Relaxed structures from a DFT study of CN adsorbed on Al/Co-terminated CoAl(110) precovered with 14.3 Al per nm²

They can include metastable forms and reference structures, such as a clean host or a free molecule. Learned potentials proposed many of the starting structures, and made any amorphous part.

A slab (Al45CCo32N), relaxed in rev-vdW-DF2 with the first 32 atoms held:
79
Lattice="9.8332 0 0 -3.2777 9.2708 0 0 0 25" pbc="T T F"
Al 0 0 6
Co 2.458 0 6
Al 4.917 0 6
Co 7.375 0 6
Co -0.819 2.318 6
Al 1.639 2.318 6
Co 4.097 2.318 6
Al 6.555 2.318 6
Al -1.639 4.635 6
Co 0.819 4.635 6
Al 3.278 4.635 6
Co 5.736 4.635 6
Co -2.458 6.953 6
Al 0 6.953 6
Co 2.458 6.953 6
Al 4.917 6.953 6
Co 0.819 1.159 8.007
Al 3.278 1.159 8.007
Co 5.736 1.159 8.007
Al 8.194 1.159 8.007
Al 0 3.477 8.007
Co 2.458 3.477 8.007
Al 4.917 3.477 8.007
Co 7.375 3.477 8.007
Co -0.819 5.794 8.007
Al 1.639 5.794 8.007
Co 4.097 5.794 8.007
Al 6.555 5.794 8.007
Al -1.639 8.112 8.007
Co 0.819 8.112 8.007
Al 3.278 8.112 8.007
Co 5.736 8.112 8.007
Al 0.007 0.002 10.038
Co 2.46 0.002 10.029
Co -0.81 2.309 10.02
Al 1.633 2.309 10.026
Co 4.096 2.316 9.989
Al 6.566 2.316 9.996
Al -1.635 4.634 10.002
Co 0.814 4.642 10.012
Al 3.272 4.644 9.996
Co 5.738 4.638 9.979
Al -0.001 6.961 10.038
Co 2.447 6.959 10.02
Al 4.914 6.957 10.002
Co 7.373 6.951 10.006
Al 1.632 9.262 10.026
Co 4.105 9.268 10.012
Al 3.31 1.204 12.04
Co 5.763 1.168 11.986
Al 0.004 3.48 12.047
Co 2.458 3.505 11.986
Al 4.926 3.49 11.97
Co 7.395 3.47 11.995
Co -0.85 5.776 12.045
Co 4.085 5.811 11.995
Al 6.534 5.764 12.009
Al -1.661 8.081 12.032
Al 3.279 8.117 12.047
Co 5.729 8.077 12.045
Co 0.849 1.145 12.13
Al 8.203 1.141 12.067
Al 1.62 5.797 12.067
Co 0.796 8.135 12.13
Al 6.478 2.391 13.973
Al 3.374 4.587 13.974
Al 5.14 0.101 14.06
Al 1.66 2.562 14.06
Al 8.122 4.642 14.051
Al -0.094 6.777 14.095
Al 4.948 6.886 14.051
Al 6.421 9.123 14.095
Al 2.467 0.012 14.491
Al 9.021 2.253 14.82
Al 2.395 6.938 14.821
Al 4.046 2.245 15.328
Al 5.781 4.697 15.323
C 5.052 3.666 16.952
N 4.389 2.729 17.262

A slab (Al45CCo32N), relaxed in rev-vdW-DF2 with the first 32 atoms held:
79
Lattice="9.8332 0 0 -3.2777 9.2708 0 0 0 25" pbc="T T F"
Al 0 0 6
Co 2.458 0 6
Al 4.917 0 6
Co 7.375 0 6
Co -0.819 2.318 6
Al 1.639 2.318 6
Co 4.097 2.318 6
Al 6.555 2.318 6
Al -1.639 4.635 6
Co 0.819 4.635 6
Al 3.278 4.635 6
Co 5.736 4.635 6
Co -2.458 6.953 6
Al 0 6.953 6
Co 2.458 6.953 6
Al 4.917 6.953 6
Co 0.819 1.159 8.007
Al 3.278 1.159 8.007
Co 5.736 1.159 8.007
Al 8.194 1.159 8.007
Al 0 3.477 8.007
Co 2.458 3.477 8.007
Al 4.917 3.477 8.007
Co 7.375 3.477 8.007
Co -0.819 5.794 8.007
Al 1.639 5.794 8.007
Co 4.097 5.794 8.007
Al 6.555 5.794 8.007
Al -1.639 8.112 8.007
Co 0.819 8.112 8.007
Al 3.278 8.112 8.007
Co 5.736 8.112 8.007
Co -0.819 2.318 9.979
Al 1.643 2.313 10.013
Co 4.097 2.318 10.015
Al 6.552 2.322 10.014
Co 0.817 4.641 10
Al 3.277 4.637 10.025
Co 5.733 4.64 10.011
Al 8.185 4.64 10.015
Co -2.458 6.953 10.018
Al -0.002 6.956 10.024
Co 2.458 6.953 10.011
Al 4.919 6.95 10.024
Al -3.269 9.266 10.015
Co -0.816 9.266 10.01
Al 1.64 9.269 10.025
Co 4.099 9.265 10.001
Co 0.843 1.14 12.04
Al 3.278 1.153 12.025
Al 8.212 1.177 11.957
Al -0.018 3.459 11.957
Al 4.917 3.482 12.024
Co 7.351 3.495 12.042
Al 1.629 5.801 12.025
Al 3.288 8.104 12.025
Co 5.75 1.166 12.055
Co 2.444 3.469 12.054
Co -0.82 5.782 12.063
Co 4.106 5.791 12.06
Al 6.567 5.807 12.056
Al -1.65 8.1 12.056
Co 0.811 8.115 12.059
Co 5.737 8.124 12.063
Al 3.105 4.686 14.037
Al 1.812 9.218 14.037
Al 9.618 0.144 14.062
Al 6.82 2.129 14.062
Al 1.377 2.504 14.06
Al -1.422 4.491 14.063
Al -0.024 6.868 14.079
Al 4.942 7.039 14.079
Al 2.419 0.059 14.614
Al 4.098 2.317 14.608
Al 5.776 4.576 14.61
Al 2.459 6.952 15.067
Al -0.817 2.318 15.569
C -0.8 2.309 17.513
N -0.784 2.3 18.679

A slab (Al45CCo32N), relaxed in rev-vdW-DF2 with the first 32 atoms held:
79
Lattice="9.8332 0 0 -3.2777 9.2708 0 0 0 25" pbc="T T F"
Al 0 0 6
Co 2.458 0 6
Al 4.917 0 6
Co 7.375 0 6
Co -0.819 2.318 6
Al 1.639 2.318 6
Co 4.097 2.318 6
Al 6.555 2.318 6
Al -1.639 4.635 6
Co 0.819 4.635 6
Al 3.278 4.635 6
Co 5.736 4.635 6
Co -2.458 6.953 6
Al 0 6.953 6
Co 2.458 6.953 6
Al 4.917 6.953 6
Co 0.819 1.159 8.007
Al 3.278 1.159 8.007
Co 5.736 1.159 8.007
Al 8.194 1.159 8.007
Al 0 3.477 8.007
Co 2.458 3.477 8.007
Al 4.917 3.477 8.007
Co 7.375 3.477 8.007
Co -0.819 5.794 8.007
Al 1.639 5.794 8.007
Co 4.097 5.794 8.007
Al 6.555 5.794 8.007
Al -1.639 8.112 8.007
Co 0.819 8.112 8.007
Al 3.278 8.112 8.007
Co 5.736 8.112 8.007
Co -0.82 2.318 9.979
Al 1.642 2.313 10.014
Co 4.097 2.318 10.014
Al 6.552 2.323 10.014
Co 0.817 4.641 10.001
Al 3.277 4.637 10.024
Co 5.733 4.64 10.011
Al 8.185 4.639 10.016
Co -2.458 6.953 10.017
Al -0.003 6.956 10.024
Co 2.458 6.953 10.01
Al 4.92 6.95 10.024
Al -3.268 9.267 10.016
Co -0.816 9.267 10.011
Al 1.64 9.27 10.024
Co 4.099 9.265 10.001
Co 0.843 1.14 12.045
Al 3.278 1.154 12.025
Al 8.212 1.176 11.957
Al -0.018 3.459 11.958
Al 4.916 3.48 12.025
Co 7.351 3.496 12.046
Al 1.629 5.801 12.026
Al 3.288 8.105 12.026
Co 5.75 1.165 12.053
Co 2.444 3.471 12.052
Co -0.819 5.784 12.061
Co 4.105 5.792 12.057
Al 6.568 5.807 12.056
Al -1.651 8.1 12.056
Co 0.812 8.114 12.057
Co 5.737 8.123 12.062
Al 3.107 4.688 14.036
Al 1.809 9.217 14.036
Al 9.611 0.144 14.063
Al 6.818 2.125 14.061
Al 1.378 2.51 14.06
Al -1.419 4.498 14.062
Al -0.023 6.87 14.078
Al 4.939 7.038 14.079
Al 2.413 0.059 14.607
Al 4.098 2.317 14.606
Al 5.78 4.576 14.603
Al 2.458 6.952 15.069
Al -0.818 2.324 15.571
N -0.816 2.314 17.4
C -0.815 2.325 18.582

A slab (Al45CCo32N), relaxed in rev-vdW-DF2 with the first 32 atoms held:
79
Lattice="9.8332 0 0 -3.2777 9.2708 0 0 0 25" pbc="T T F"
Al 0 0 6
Co 2.458 0 6
Al 4.917 0 6
Co 7.375 0 6
Co -0.819 2.318 6
Al 1.639 2.318 6
Co 4.097 2.318 6
Al 6.555 2.318 6
Al -1.639 4.635 6
Co 0.819 4.635 6
Al 3.278 4.635 6
Co 5.736 4.635 6
Co -2.458 6.953 6
Al 0 6.953 6
Co 2.458 6.953 6
Al 4.917 6.953 6
Co 0.819 1.159 8.007
Al 3.278 1.159 8.007
Co 5.736 1.159 8.007
Al 8.194 1.159 8.007
Al 0 3.477 8.007
Co 2.458 3.477 8.007
Al 4.917 3.477 8.007
Co 7.375 3.477 8.007
Co -0.819 5.794 8.007
Al 1.639 5.794 8.007
Co 4.097 5.794 8.007
Al 6.555 5.794 8.007
Al -1.639 8.112 8.007
Co 0.819 8.112 8.007
Al 3.278 8.112 8.007
Co 5.736 8.112 8.007
Al 0.008 0 10.037
Co 2.455 0 10.022
Co -0.807 2.312 9.983
Al 1.642 2.313 10.042
Co 4.095 2.322 10.015
Al 6.552 2.313 9.98
Al -1.636 4.645 9.984
Co 0.825 4.639 10.013
Al 3.272 4.635 10.035
Co 5.726 4.64 9.986
Al 0.001 6.96 10.028
Co 2.456 6.951 10.024
Al 4.915 6.956 10.022
Co 7.371 6.956 10.009
Al 1.634 9.262 10.022
Co 4.102 9.261 10.004
Co 7.375 3.48 11.92
Al 3.295 1.173 12.019
Co 5.759 1.177 11.999
Al 8.219 1.168 11.978
Al -0.014 3.462 11.986
Al 4.933 3.512 12.026
Co -0.84 5.78 12.035
Al 6.54 5.778 12.011
Al -1.668 8.082 12.041
Al 3.285 8.116 12.048
Co 0.855 1.131 12.134
Co 2.462 3.476 12.122
Al 1.617 5.802 12.055
Co 4.089 5.817 12.052
Co 0.796 8.127 12.093
Co 5.728 8.105 12.095
Al 6.682 2.291 13.923
Al 5.109 0.043 14.028
Al 8.184 4.566 13.96
Al 9.559 0.09 14.138
Al 3.219 4.733 14.059
Al -0.085 6.82 14.091
Al 5.032 6.874 14.111
Al 1.345 2.561 14.152
Al 2.407 0.06 14.486
Al 4.023 2.338 14.693
Al 2.418 7.016 14.959
Al 5.794 4.528 15.343
Al 8.848 2.371 15.462
C 7.588 3.189 16.908
N 6.614 3.846 17.072

A slab (Al45CCo32N), relaxed in rev-vdW-DF2 with the first 32 atoms held:
79
Lattice="9.8332 0 0 -3.2777 9.2708 0 0 0 25" pbc="T T F"
Al 0 0 6
Co 2.458 0 6
Al 4.917 0 6
Co 7.375 0 6
Co -0.819 2.318 6
Al 1.639 2.318 6
Co 4.097 2.318 6
Al 6.555 2.318 6
Al -1.639 4.635 6
Co 0.819 4.635 6
Al 3.278 4.635 6
Co 5.736 4.635 6
Co -2.458 6.953 6
Al 0 6.953 6
Co 2.458 6.953 6
Al 4.917 6.953 6
Co 0.819 1.159 8.007
Al 3.278 1.159 8.007
Co 5.736 1.159 8.007
Al 8.194 1.159 8.007
Al 0 3.477 8.007
Co 2.458 3.477 8.007
Al 4.917 3.477 8.007
Co 7.375 3.477 8.007
Co -0.819 5.794 8.007
Al 1.639 5.794 8.007
Co 4.097 5.794 8.007
Al 6.555 5.794 8.007
Al -1.639 8.112 8.007
Co 0.819 8.112 8.007
Al 3.278 8.112 8.007
Co 5.736 8.112 8.007
Al 0.006 0.001 10.02
Co 2.459 0.001 10.011
Co -0.819 2.318 10.014
Al 1.633 2.312 10.01
Co 4.097 2.318 9.999
Al 6.561 2.323 10.009
Co 0.812 4.641 10.005
Al 3.281 4.643 10.009
Co 5.735 4.635 10.011
Al 8.189 4.634 10.019
Al 4.917 6.948 10.019
Co -2.458 6.953 10.012
Al -0.001 6.959 10.02
Co 2.458 6.953 10.014
Al 1.636 9.264 10.01
Co 4.105 9.266 10.005
Co 5.757 1.145 11.982
Al 3.291 1.177 12.032
Al 8.204 1.154 12.036
Al -0.009 3.481 12.036
Co 2.438 3.492 11.982
Al 4.904 3.459 12.032
Co -0.826 5.799 12.041
Al 1.631 5.801 12.036
Al 6.558 5.797 12.041
Al -1.641 8.108 12.041
Al 3.285 8.105 12.036
Co 5.743 8.107 12.041
Co 0.835 1.154 12.061
Co 7.36 3.481 12.059
Co 4.106 5.782 12.059
Co 0.81 8.125 12.061
Al 5.039 0.039 14.017
Al 6.561 2.193 14.015
Al 1.634 2.446 14.017
Al 3.158 4.599 14.016
Al -1.559 4.675 14.059
Al -0.013 6.863 14.06
Al 4.927 7.042 14.06
Al 6.475 9.229 14.06
Al 2.467 0.012 14.719
Al 5.729 4.625 14.725
Al -0.818 2.317 14.948
Al 2.457 6.954 14.948
Al 4.097 2.318 15.33
C 4.108 2.331 17.281
N 4.118 2.344 18.448
